Calculated properties

amorphous InGaZnO4 (cooled at 3 K/ps), O atom (bonded to 1 In, 1 Ga and 2 Zn; 3.37 Å from the defect) at an O vacancy (charge 0; the missing O was bonded to 1 In, 1 Ga and 2 Zn; nearest metals Zn at 1.7 Å, Ga at 1.8 Å, Zn at 2.3 Å, In at 2.4 Å and Zn at 2.9 Å)
functional: HSE06 on r2SCAN geometries
remark: such values missed their lab check; a learned potential made the glass
¹⁷O quadrupole coupling constant (C_Q): 1.91 MHz